Computed values

r²SCAN run on amorphous Ga2O3, O atom (bonded to 3 Ga; 3.44 Å from the defect) at an O vacancy (charge +2; the missing O was bonded to 3 Ga; nearest metals Ga at 1.6 Å, Ga at 2.5 Å, Ga at 2.7 Å, Ga at 3.2 Å and Ga at 3.3 Å) (remark: such values missed their lab check; a learned potential made the glass) finished: quadrupole coupling C_Q of ¹⁷O = 7.00 MHz, field-gradient asymmetry η = 0.32